{"compound": "zinc-blende GaAs", "space_group": "F-43m, cubic", "system": "substitutional B impurity at the Ga site next to a Ga vacancy, charge q = -1, electron spin 1, symmetry ≈ Cs", "method": "DD-PBE0 on HSE06 geometries", "net spin magnetization summed over all As sites [electrons]": 1.69, "net spin magnetization summed over all B sites [electrons]": 0.01, "net spin magnetization summed over all Ga sites [electrons]": 0.30}